Calculated properties

compound & case & functional & remark & result \\
\hline
interstitial oxygen near the interface between amorphous Al2O3 and the underlying amorphous InGaZn4O7 & 4.3 Å into the amorphous InGaZn4O7 from interface 1, bonded to 1 Ga + 1 In + 2 Zn at charge 0, bonded to 2 Al + 1 In + 1 Zn at charge -2 & DFT-HSE06 & one site in one model; the glass itself may hold the carrier; includes a wider rearrangement of the stack; the defect moves or rebonds away from this site; not converged with the cell's size; its depth differs with its charge; this method missed its lab check & transition level above valence band of amorphous InGaZn4O7 (0/-2) 1.59 eV; transition level below conduction band of amorphous InGaZn4O7 (0/-2) 0.89 eV; transition level above valence band of amorphous Al2O3 (0/-2) 1.38 eV; transition level below conduction band of amorphous Al2O3 (0/-2) 4.06 eV \\
W_Zn with added H near the a-HfO2/a-InGaZn4O7 interface & 0.3 angstroms inside the HfO2 (amorphous) from interface 1 & DFT-HSE06 & one site in one model; one charge is only metastable; the glass itself may hold the carrier; includes a wider rearrangement of the stack; its depth differs with its charge; this method missed its lab check & transition level above valence band of amorphous InGaZn4O7 (+2/+1) 3.22 eV \\